Calculated properties

single Cr adatom on the Rh(111) surface
functional: DFT (PBEsol)
remark: functionals disagree on its spin
shortest distance to an Rh atom at the transition state of the lowest-barrier hop: 2.33 Å
elevation above the unadsorbed surface's outermost atom at the activated state of the easiest hop: 1.88 Å
Bader charge at the saddle point of the lowest-barrier hop: 0.70 e
magnitude of the adatom's Hirshfeld magnetic moment (spin only) at the easiest hop's transition state: 3.52 μB